Computed values

- the reactant complex of the gas-phase reaction Si(OCH3)3(CH2CH2CH3) + Si(O)(OSiH3)3 → Si(OCH3)3(CH2CHCH3) + Si(OH)(OSiH3)3, doublet; second reactant: a molecular model of a non-bridging oxygen, which is an Si-O radical; surface modeled: silica: PBE0-D3(BJ)//ωB97X-D3(BJ) (remark: not checked against measurements) enthalpy change from the free reactants at 298 K -41.9 kJ/mol
- product-side complex on the gas-phase abstraction pathway from Ti(CH3)Cl3 + H to Ti(CH3)Cl2 + HCl, S = 1/2: PBE0-D3(BJ)//ωB97X-D3(BJ) (remark: not checked against measurements) enthalpy change from the free reactants at 298 K -57.5 kJ/mol